First-principles data

At the RPBE//rev-vdW-DF2 level, the reaction SiFCH3* → SiCH3* + F* on Si-terminated NbSi2(10-12) (remark: the surface itself rearranges) shows an E_TS − E_IS, with the adsorbed reactant as initial state of 0.49 eV.
According to r2SCAN+rVV10, a freestanding (100)-oriented monoclinic Hf0.5Zr0.5O2 (P21/c) thin film with a thickness of 4 cation layers (Hf and Zr in alternate planes, bare) (remark: the same calculation in HSE06 missed its lab check; the k-mesh can miss a band edge) has a bulk-referenced ionization potential (average of the two surfaces) of 7.83 eV.
At the HISS level, interstitial oxygen in amorphous indium zinc oxide (In:Zn = 1:3) (at a site where it rests at charge 0 as a peroxide ion, with O bonded to Zn at 2.06 Å, Zn at 2.06 Å, In at 2.40 Å, and O bonded to Zn at 1.96 Å, Zn at 2.16 Å, Zn at 2.24 Å) (remark: a learned potential made the glass; not checked against measurements, and a related check on crystals missed; a single hole may be bound too weakly; one site in one model; includes a lasting rearrangement of the glass; a lower form of another sort isn't counted) shows an E_CBM - E(-1/-2) of 2.14 eV and an E(-1/-2) - E_VBM of 0.88 eV.
According to ωB97M-V//r2SCAN+rVV10, ClF3 on amorphous InGaZnO4 with 6.9 OH/nm² (coverage 0.86 per nm², intact) (remark: not checked against measurements; one small patch, and a learned potential made the glass; the surface is metastable, as it has a lower form; at best metastable, as a reacted form is lower in r2SCAN+rVV10) has an E_ads (negative for stable adsorption) of -0.87 eV.
According to hybrid DFT (HSE06), a Si dangling bond (backed by three N) near the interface of Si3N4 on the polar faces of Al0.25Ga0.75N (1.0 Å into the amorphous Si3N4 from interface 2, the N face, (000-1), of Al0.25Ga0.75N against Si3N4, total charge 0, reaction: Si• + H2 → Si-H + H) (remark: one path at one site in one model; not checked against measurements) has an energy of the initial state with respect to the neutral dangling bond plus free H2 of 0.20 eV, a transition-state energy relative to the isolated neutral dangling bond and gas-phase H2 of 0.77 eV and a reaction energy ΔE_r with non-interacting reactants and non-interacting products of 0.59 eV.
At the r2SCAN-D4//ωB97X-D3(BJ) level, the gas-phase dissociative ionization e⁻ + GeF2I2 → GeFI2 + F⁺ + 2 e⁻ (remark: not checked against measurements) shows a minimum energy thermochemically required for the reaction at 0 K of 22.37 eV.
According to hybrid DFT (HSE06), tantalum in an interstitial position in β-silicon nitride (charge +3, spin 1, about S6 symmetry, nucleus: Si with 4 N at 1.69 to 1.78 Å, 2.86 Å from the atom with the most spin, mean of 6 alike) (remark: the isotropic part lacks core polarization) has a smallest-magnitude principal value of the ²⁹Si hyperfine tensor of -3.35 MHz, a median-magnitude eigenvalue of A(²⁹Si) of -3.65 MHz and a ²⁹Si principal hyperfine coupling constant of largest magnitude of -4.83 MHz.
At the optB88-vdW//rev-vdW-DF2 level, CHNH adsorbed on the (110) facet of tetragonal-phase MoSi2 terminated by molybdenum and silicon (remark: the same calculation in rev-vdW-DF2 missed its lab check) shows a ΔE_f (vs. CH4(g), NH3(g), H2(g)) of 0.42 eV.